| Formula | Space group | Method | Volume [Å³/atom] |
|---|---|---|---|
| Al1 Ga1 Ir2 | Fm-3m | PET-MAD-S 1.6 (machine-learned potential) | 13.7 |